Simulation summary

According to r2SCAN + T-matrix and Boltzmann transport, zinc replacing carbon in 3C-SiC (RTA at 300 K, q = +1, S = 3/2, n_def = 1×10²⁰ cm⁻³, without phonon–carrier scattering) (remark: this method missed its lab check on dopants that give free carriers; the defect's scattering is probably a little low; leaves out scattering by the defect's spin or reorientation; may not be converged in the phonon mesh) has a phonon frequency (below which 50% of the heat is carried) of 2.0 THz and a phonon mean free path (below which 50% of the heat is carried) of 2500 nm.
According to r2SCAN + T-matrix and Boltzmann transport, Cr on Ga's site in ZnInGaO4 (space group R3m) (ordered model, charge +1, 2 unpaired electrons, no free-carrier scattering, 1e20 defects/cm³, 300 K, relaxation-time approximation) (remark: this method missed its lab check on dopants that give free carriers; the defect's scattering is probably a little low; leaves out scattering by the defect's spin or reorientation; the real, disordered material conducts heat much less well) has a phonon frequency (below which 50% of the heat is carried) of 1.7 THz and a phonon mean free path (below which 50% of the heat is carried) of 190 nm.
At the HSE06 (partly with r2SCAN force constants) + T-matrix and Boltzmann transport level, boron at an interstitial site in zincblende GaAs (q = +1, defect density 1×10²⁰ cm⁻³, RTA at 300 K, without phonon-carrier scattering) (remark: the same calculation in r2SCAN missed its lab check on dopants that give free carriers; the defect's scattering is probably a little low; from a small supercell, whose images affect the defect strongly) shows a phonon frequency (below which 50% of the heat is carried) of 1.3 THz and a phonon mean free path (below which 50% of the heat is carried) of 330 nm.
At the r2SCAN + T-matrix and Boltzmann transport level, lanthanum replacing gallium in monoclinic Ga₂O₃ (octahedral Ga site, neutral charge state, defect concentration 1 × 10²⁰ cm⁻³, T = 300 K, RTA) (remark: this method missed its lab check) shows a phonon frequency (below which 50% of the heat is carried) of 2.3 THz and a phonon mean free path (below which 50% of the heat is carried) of 38 nm.